A neutral missing bismuth atom (VBi) in BaMg2Bi2 (I4/mmm, No. 139) (45-atom supercell, elemental reference states) was studied in r2SCAN, where its ΔE_f equals 2.69 eV.

Within optPBE-vdW, zinc replacing aluminum (ZnAl) in HfGaAl2 (I4/mmm, No. 139) (1-in-18 replacement) (remark: doubtful: it includes the strain energy of another functional's geometry) is found to have a substitutional energy of 0.52 eV.

Within HSE06, the (010) surface of Ca2VO4 (Pbam) (13.7 Å film) is found to have a surface energy γ of 1.35 J/m2.

Within PBEsol, LaRh2Si2N(100) surface (I4/mmm, No. 139) (6.0 Å slab) is found to have an electron work function of 3.97 eV.

Cs2GeBr6 (Fm-3m, No. 225) was studied in HSE06, where its atomic volume equals 36.9 Å3/atom.

MgZr6Sn (P-6m2) was studied in HSE06, where its density of states within about 0.4 eV of the Fermi energy equals 0.622 states/eV per atom.

Within r²SCAN+D3(BJ), a 2D form of InGaSe2 (P3m1, No. 156) (2 monolayers) is found to have a hole effective mass (harmonic mean over directions) of 3.545 m_0.

UV2O6 (C2/m, No. 12) was studied in r2SCAN (remark: doubtful: it includes the strain energy of another functional's geometry), where its formation energy equals -3.02 eV/atom.

Tin replacing gallium (SnGa) (site 1 of 7) in Ga7P2Sb5 (Cm, No. 8) (1-in-21 replacement) was studied in HSE06, where its calculated E_gap (HOMO-LUMO) equals 0.000 eV.

Within LDA, La6AlCrO2 (Fm-3m, No. 225) is found to have a magnetic moment per atom of 0.39 μB per atom.

Pb2CdSe2Te(10-10) surface (P-3m1, No. 164) (11.1 Å slab) was studied in TASK, where its calculated smallest direct gap equals 1.669 eV.

Ta substituting for Mg in bridgmanite (MgSiO3) (Pnma) (1 in 8) was studied in HSE06 (remark: doubtful: the moment doesn't fit the electron count, so bands are partly filled on this k-mesh), where its calculated largest gap near E_F equals 5.883 eV, its calculated E_gap (HOMO-LUMO) equals 0.000 eV, its net spin magnetic moment per cell equals 1.25 μ_B and its largest on-site spin moment equals 0.903 μ_B. In experiments on undoped MgSiO3 (enstatite, Pbca), the band gap is 8.8 eV (300 K, normal-incidence specular reflectance).